compound  system  theory  maximum Hirshfeld spin population on a single H atom  Hirshfeld spin population on the F atom
gaseous CH3F⁺  doublet, cation of: fluoromethane  ωB97X-D3(BJ)  0.18  0.27